{"formula": "a-In–Ga–Zn–O with cation ratio In:Ga:Zn = 1:1:4", "case": "O atom (bonded to 1 Ga and 2 Zn; 3.97 Å from the defect) at an O vacancy (charge 0; the missing O was bonded to 4 Zn; nearest metals Zn at 1.5 Å, Zn at 1.8 Å, Zn at 1.9 Å, Zn at 2.8 Å and Zn at 3.3 Å)", "xc": "r2SCAN", "remark": "not checked against measurements; a learned potential made the glass; with the core hole its sign may differ", "initial-state O 1s core-level shift (CLS) from the mean O binding energy in the defect-free film [eV]": -0.62, "initial-state ΔBE(O 1s) vs. the same atom without the defect [eV]": -0.09}
{"formula": "SiO2", "sg": "P3_121, #152", "case": "alpha-quartz form, [0001] tensile test, cell otherwise relaxed", "xc": "HSE06 on r2SCAN geometries", "remark": "the same calculation in r2SCAN missed its lab check; in r2SCAN an instability sets in before the peak", "ideal tensile strength (ITS) estimate at the critical strain from r2SCAN [GPa]": 84.8}
{"formula": "Si(100)(2×1) with two Cl atoms per dimer (one on each Si)", "case": "etch step (*Si)2(*SiCl)Si• + CHF3(g) → (*Si)2(*SiCl)SiF + CHF2(g) (the dangling bond taking F from CHF3), in-plane cell area of 1.18 nm²", "xc": "transition-state theory on RPBE//r2SCAN+rVV10", "remark": "r2SCAN+rVV10 missed its lab check on barriers; semilocal DFT tends to lower or remove radicals' barriers", "log10 of the forward rate per vacant site (s⁻¹) from the gas at a reactant partial pressure of 1 Torr and 25 °C": -14.8, "log10 of the forward rate per vacant site (s⁻¹) from the gas at a reactant partial pressure of 1 Torr and 250 °C": -7.2, "log10 of the forward rate per vacant site (s⁻¹) from the gas at a reactant partial pressure of 1 Torr and 600 °C": -2.9}
{"formula": "bare rutile-phase TiO2(110) slab", "case": "ligand transfer O* + Hacac → O-H* + acac*, which hands acac to a top Ti atom (originally bonded to 5 O), cell area 1.15 nm²", "xc": "r2SCAN+rVV10", "remark": "sensitive to the slab's thickness", "r(O-Ti) at the TS, bond formed [Å]": 2.06, "r(H-O) at the TS, bond formed [Å]": 1.77, "hydrogen-oxygen distance in the transition-state geometry, for the bond that breaks [Å]": 1.00, "minimum possible magnitude of the TS imaginary frequency [cm-1]": 143}
{"formula": "gas-phase reaction PH2(nPr) → PH2 + nPr", "xc": "PBE0-D3(BJ)", "ΔH_diss(298 K) of the bond [kJ mol⁻¹]": 286.0, "entropy of reaction at 298 K and 1 bar [J/(mol K)]": 180}
{"formula": "β-Si3N4(0001) with 6.0 NH2 and 6.0 NH per nm²", "case": "reaction N-H* + ZnEt2 → N-ZnEt* + C2H6 (first ligand exchange), 1.50 nm² cell", "xc": "transition-state theory on RPBE//r2SCAN+rVV10", "remark": "r2SCAN+rVV10 missed its lab check on barriers", "log10 of the rate in s⁻¹ per unoccupied site for gas-phase reactant at 1 Torr crossing the barrier at 100 °C": -21.5, "log10 of the rate in s⁻¹ per unoccupied site for gas-phase reactant at 1 Torr crossing the barrier at 200 °C": -16.9, "log10 of the rate in s⁻¹ per unoccupied site for gas-phase reactant at 1 Torr crossing the barrier at 300 °C": -13.9, "log10 of the rate in s⁻¹ per unoccupied site for gas-phase reactant at 1 Torr crossing the barrier at 400 °C": -11.7}
{"formula": "regular Si–O bond near the a-SiO2/a-InGaZnO4 interface (model 2)", "case": "0.8 Å into the amorphous SiO2 from interface 2, total charge 0, reaction: Si-O + H2O → Si-OH + H-O", "xc": "HSE06", "remark": "one path at one site in one model; an end point may not be fully relaxed; not checked against measurements", "relative energy of the initial state (zero: separated neutral site and H2O gas molecule) [eV]": 0.02}
{"formula": "gas-phase ligand exchange between NbI5 and AlH3 to form NbHI4 and AlH2I", "xc": "CCSD(T)//ωB97X-D3(BJ)", "remark": "not checked against measurements", "H(products) − H(reactants) at 298 K [kJ mol⁻¹]": -65.9}
{"formula": "clean (100) surface of TiN", "case": "surface Ti atom (bonded to 5 N, and to Cl of the adsorbate; 0.1 Å below the adsorbate-free surface's top heavy atom; one of 3 alike) beside the adsorbed product of the step HfCl4 → HfCl3* + Cl*, adsorption density 0.86 nm⁻²", "xc": "RPBE ΔSCF on r2SCAN+rVV10 geometries", "remark": "its lab check passed, but had no case like this; the program warned about the relaxation's electronic state; the product may have lower forms", "Ti 2p3/2 relative binding energy (substrate line set to zero) [eV]": -0.01}
{"formula": "polar orthorhombic (Pca21) Hf0.5Zr0.5O2 with N on 1.56% of the anion sites and F on 1.56% of the anion sites", "case": "zero stress, single Hf16Zr16O62NF SQS, single domain, axis 1 ∥ long axis, axis 3 ∥ P (fluorite reference)", "xc": "HSE06", "remark": "not checked against measurements", "e33 piezoelectric coefficient [C/m2]": -1.22, "e31 piezoelectric coefficient [C/m2]": -1.87, "e32 piezoelectric coefficient [C/m2]": -1.53, "e15 piezoelectric coefficient [C/m2]": -0.31, "e24 piezoelectric coefficient [C/m2]": 0.56}
{"formula": "polar orthorhombic (Pca21) ZrO2 with Ga on 6.25% of the cation sites and compensating vacancies on 1.56% of the O sites", "case": "(001) film at +1% biaxial strain, one quasi-random Zr30Ga2O63 cell", "xc": "r2SCAN+rVV10", "Born effective charge Z* of Ga (average) [e]": 3.48, "Born effective charge Z* of Zr (average) [e]": 5.34, "Born effective charge Z* of O (average) [e]": -2.65}
{"formula": "product complex for the gas-phase ligand-exchange reaction IrF6 + AlH(CH3)2 → IrHF5 + Al(CH3)2F", "case": "quartet electronic state", "xc": "ωB97X-D3(BJ)", "spin density summed over the first reactant's atoms": 2.04}